{"formula": "H_i near the o-Hf0.5Zr0.5O2(100)/a-SiO2 interface", "case": "4.0 Å into the orthorhombic Hf0.5Zr0.5O2 from interface 2, bonded to 1 O at charge +1, bonded to 2 Hf + 1 Zr at charge -1", "xc": "HISS", "remark": "one site in one model; the same calculation in HSE06 missed its lab check", "(+1/-1) charge transition level above the VBM of orthorhombic Hf0.5Zr0.5O2 [eV]": 4.61}